With r²SCAN, we obtain for Zr2Ir (space group I4/mcm) a volume of 20 Å³/atom.

Calculations on monoclinic zinc diarsenide (temperature: 900, bands: hse06, carriers: electrons, doping: 19) with strained cells' levels (r²SCAN, without spin-orbit coupling) yield an electrons' deformation potential of 2.9 eV.